crystal; space group; system; functional; remark; result
cubic Au; Fm-3m, cubic; midpoint of the γ-line for 1/6[11-2] displacement on (111), using a short periodic cell; RPBE on r²SCAN geometries; not checked against measurements; generalized stacking-fault energy, γ 62.4 mJ/m²
midpoint of the 1/6[11-2](111) slip path in a random fcc Cu0.917Ti0.083 alloy; -; segregation not included; RPBE on r²SCAN geometries; "not checked against measurements; a lower, probably false magnetic state was set aside"; E_GSF 135 mJ/m²
midpoint of the 1/6[11-2](111) slip path in a random fcc Ir0.75Rh0.25 alloy; -; segregation not included; RPBE on r²SCAN geometries; not checked against measurements; E_GSF 584 mJ/m²
midpoint of the 1/6[11-2](111) slip path in a random fcc Ag0.917Mg0.083 alloy; -; segregation not included; r2SCAN meta-GGA; not checked against measurements; E_GSF 98.2 mJ/m²
disordered bcc W0.25Mo0.75 alloy slipped on (110) by half the Burgers vector 1/2[1-11]; -; segregation not included; PBEsol on r²SCAN geometries; not checked against measurements; E_GSF 1585 mJ/m²
the midpoint of the slip by 1/6[11-2] on (111) in a random fcc Ir0.75Pt0.25 alloy; -; without segregation; RPBE on r²SCAN geometries; not checked against measurements; E_GSF 480 mJ/m²
midpoint of the 1/6[11-2](111) slip path in a random fcc Cu0.917Pt0.083 alloy; -; segregation not included; PBEsol on r²SCAN geometries; not checked against measurements; E_GSF 191 mJ/m²
cubic Mo; Im-3m, cubic; midpoint of the γ-line for 1/2[1-11] displacement on (110), using a short periodic cell; RPBE on r²SCAN geometries; not checked against measurements; generalized stacking-fault energy, γ 1377 mJ/m²
midpoint of the 1/6[11-2](111) slip path in a random fcc Cu0.5Pd0.5 alloy; -; segregation not included; PBEsol on r²SCAN geometries; not checked against measurements; E_GSF 194 mJ/m²
hexagonal Ru; P6_3/mmc, hexagonal; midpoint of the γ-line for 1/3[1-100] displacement on (0001), using a short periodic cell; PBEsol on r²SCAN geometries; not checked against measurements; generalized stacking-fault energy, γ 999 mJ/m²
disordered bcc W0.75Mo0.25 alloy slipped on (110) by half the Burgers vector 1/2[1-11]; -; segregation not included; PBEsol on r²SCAN geometries; not checked against measurements; E_GSF 1750 mJ/m²